Calculated properties

With PBEsol, we obtain for Fe7GaAl4 (P-3m1) a bulk elastic modulus of 154 GPa.

With r²SCAN, we obtain for Au$_{6}$CuAgSn$_{6}$ (R3) a bulk elastic modulus of 64 GPa.

Calculations on Rh4PdGa5 (P4/mmm) with PBEsol yield a bulk elastic modulus of 199 GPa.

Calculations on Hg$_{2}$Zn$_{3}$Cd$_{5}$S$_{4}$Se$_{6}$ (Cm) with PET-OMAD-S (machine-learned potential) yield a bulk elastic modulus of 57 GPa.

Calculations on CsCd$_{2}$BO$_{3}$Cl$_{2}$ (R32) with SevenNet-l3i5 (machine-learned potential) yield a bulk elastic modulus of 21 GPa.

Calculations on Ba$_{2}$MgGa$_{7}$ (P$\bar{4}$m2) with HSE06 yield a bulk elastic modulus of 48 GPa.

With PBEsol, we obtain for SrInN (P4/nmm) a bulk elastic modulus of 66 GPa.

Calculations on V$_{5}$Mo$_{4}$Rh (P4/mmm) with MACE-MPA-0 (machine-learned potential) yield a bulk elastic modulus of 257 GPa.

Calculations on Zr$_{5}$NbC$_{5}$ (C2/m) with PBEsol yield a bulk elastic modulus of 219 GPa.

Calculations on TiIn$_{3}$ (I4/mmm) with PET-OMAD-S (machine-learned potential) yield a bulk elastic modulus of 82 GPa.

With PBEsol, we obtain for MgBeZn$_{2}$Te$_{4}$ (Pm) a bulk elastic modulus of 48 GPa.

With EAM (force field), we obtain for FeCoPd2Ni5 (Cm) a bulk elastic modulus of 154 GPa.